First-principles data

- orthorhombic BiCdClS2 in Pnma, No. 62: r2SCAN frequency of the strongest IR mode 109 cm-1, intensity of the strongest IR band 973 km/mol, sum of IR intensities 2143 km/mol, frequency of the highest polar LO mode 315 cm-1